Calculated properties

## monoclinic HfO2 (P21/c), Ba on Hf's site next to F on O's site, charge 0, spin 1/2, on the O site with 3 Hf at a mean 2.08 Å, about C1 symmetry, nucleus: Hf with 7 O at 2.00 to 2.76 Å, 2.76 Å from the atom with the most spin
HSE06 results
remark: this charge is never the stable one; the isotropic part lacks core polarization
isotropic hyperfine coupling constant of ¹⁷⁷Hf: -15.2 MHz
dipolar ¹⁷⁷Hf hyperfine coupling constant T (A∥ = a_iso + 2T): 0.34 MHz